Computed values

[PBEsol] aminated monoclinic HfO2(001), with 3.8 bridging NH2 and 3.8 bridging OH per nm², band of the symmetric C-H stretch of CH3 bonded to Si (3 modes per cell) at the reacting site after the step N-H* + SiMe3(NMe2) → N-SiMe3* + HNMe2, 1.1 nm² cell (remark: such values missed their lab check in r2SCAN+rVV10; the product may have lower forms): intensity-weighted band center in the harmonic approximation = 2943 cm-1
[r²SCAN] wurtzite GaN (space group P63mc), B on Ga's site next to In on Ga's site, charge 0, C1 symmetry, local vibrational mode: the 3rd highest of 7 found about its light atoms (remark: the defect has a further local mode, which wasn't calculated; may lie within the host's longitudinal optical band): harmonic frequency = 760 cm-1, harmonic vibrational frequency with the defect's ¹¹B replaced by ¹⁰B = 771 cm-1
[PBEsol] (101)-oriented alpha-cristobalite SiO2 with 4.9 Q3 Si-OH surface sites per nm², band of the bend of CH bonded to two C and Ru (mixed with the C-C stretch of CH bonded to two C and Ru; the 3rd highest in wavenumber of 5 such; 2 modes per cell) at the reacting site before the step O-Ru(C5H5)* + H2O + H2O → O-Ru(OH)* + CpH + H2O (earlier: RuCp2 binds at O-H and loses Cp as CpH), 1.6 nm² cell (remark: such values missed their lab check in r2SCAN+rVV10): intensity-weighted band center in the harmonic approximation = 1024 cm-1
[rev-vdW-DF2] amorphous InGaZnO4 with 6.9 OH per nm², band of the bend of OH bonded to Ga and In (the higher in wavenumber of 2 such; one mode per cell) at the reacting site before the step O-H* + Si(OEt)4 → O-Si(OEt)3* + EtOH, 1.2 nm² cell (remark: such values missed their lab check in r2SCAN+rVV10; one small patch, and a learned potential made the glass): harmonic vibrational frequency = 918 cm-1